Task: estimate the DFT (r2SCAN) result for the (0 1 0) facet of RhLa2MgO6 (P2_1/c) (11.2 Å film).
Answer: electron affinity 5.10 eV

Q: What does hybrid DFT (HSE06) give for the (1 0 0) facet of ZnCu2O3 (Pmmn) (3.9 Å film)?
A: The electron affinity is 5.00 eV.

Task: estimate the DFT (LDA) result for a 2D slab of Pb2CaO2Cl2.
Answer: electron affinity 3.59 eV

Task: estimate the DFT-PBEsol result for the (0 0 1) facet of CdNaRbO2 (C2/c) (9.6 Å film).
Answer: electron affinity 2.20 eV

Q: What does hybrid DFT (HSE06) give for the (1 0 0) facet of AcHO2 (P2_1/m) (4.3 Å film)?
A: The electron affinity is 1.20 eV.

Task: estimate the DFT (r2SCAN) result for the (0 0 1) facet of ZnRuO4 (P2/c) (7.5 Å film).
Answer: electron affinity 6.31 eV

Task: estimate the DFT (LDA) result for the (11-20) facet of SrLi4As2 (R-3m) (10.9 Å film).
Answer: electron affinity 3.12 eV

Q: What does hybrid DFT (HSE06) give for the (0 1 0) facet of BiAgSrSe3 (P2_1/m) (4.2 Å film)?
A: The electron affinity is 3.19 eV.